* α-AlF3(01-12) at its sixfold site, reaction Al(C2H5)3* → Al vacancy + Al(C2H5)3(g) at a top Al atom (originally bonded to 6 F), 1.92 nm² cell: rev-vdW-DF2//r²SCAN+rVV10 (remark: not checked against measurements; a state may be metastable) desorption energy of the volatile etch product 2.50 eV